First-principles data

sodium thioantimonate (space group P-43m); optB88-vdW (remark: doubtful); m_h* (harmonic average over directions) 2.708 mₑ
ordered Ba0.8Sr0.2Te (space group I4/mmm); PBEsol; m_h* (harmonic average over directions) 0.361 mₑ; shear modulus (VRH average) 18.37 GPa; modulus of elasticity (Hill average) 46.42 GPa; C11 55.91 GPa; C12 32.76 GPa
Bi2AsSeS (space group C2/m); r²SCAN; m_h* (harmonic average over directions) 0.319 mₑ; maximum zone-centre phonon frequency ω_max of the modelled cell 288.3 cm^-1; energy relative to the composition-weighted average of Bi2AsS2 and Bi2AsSe2 in their C2/m forms -1.075 meV/atom
Pb5SSe2Te2 (space group R3m); LDA (remark: doubtful: the gap is so narrow that the bands may be inverted); m_h* (harmonic average over directions) 0.090 mₑ
ScAt3 (space group Cmcm); HSE06+D3(BJ) (remark: doubtful); m_h* (harmonic average over directions) 0.315 mₑ
CsRbHOCl (space group P1); r²SCAN (remark: doubtful); m_h* (harmonic average over directions) 2.238 mₑ
Sr2PBr (space group I41/amd); PBEsol; m_h* (harmonic average over directions) 0.602 mₑ; shear modulus (VRH average) 22.52 GPa; modulus of elasticity (Hill average) 55.43 GPa; C11 95.81 GPa; C12 14.31 GPa; C13 13.52 GPa
Na2AcYS4 (space group P2/m); MS-PBEl; m_h* (harmonic average over directions) 0.806 mₑ
Sb4Se4ICl3 (space group Cm); HSE06+D3(BJ); m_h* (harmonic average over directions) 0.488 mₑ; energy relative to the composition-weighted average of SbSeCl and SbSeI in their R-3m forms 3.858 meV/atom
BaCoS2O8 (space group C2/m); LDA+U (remark: doubtful); m_h* (harmonic average over directions) 3.519 mₑ
Zr2SnS3Se3 (space group P3m1); r²SCAN+D3(BJ); m_h* (harmonic average over directions) 0.291 mₑ
Cu2HgSiSSe3 (space group Cm); r²SCAN; m_h* (harmonic average over directions) 0.267 mₑ
Cs2CaI3Cl (space group Immm); LDA (remark: doubtful); m_h* (harmonic average over directions) 1.200 mₑ
Ga2AlB3N2P4 (space group Cm); r²SCAN; m_h* (harmonic average over directions) 0.366 mₑ; shear modulus (VRH average) 101.6 GPa; modulus of elasticity (Hill average) 246.5 GPa; ν (Hill average) 0.213; longitudinal acoustic velocity (polycrystalline average) 8.693 km/s
RbNa2SbO4 (space group I-42m); r²SCAN+D3(BJ) (remark: doubtful); m_h* (harmonic average over directions) 3.320 mₑ
Cd2Be2STe3 (space group P3m1); r²SCAN; m_h* (harmonic average over directions) 0.344 mₑ